DFT results

compound & symmetry & method & formation energy [eV per atom] \\
\hline
Pb3Pt4SnTi4 & P-43m, #215 & MACE-MPA-0 (machine-learned potential) & -0.6 \\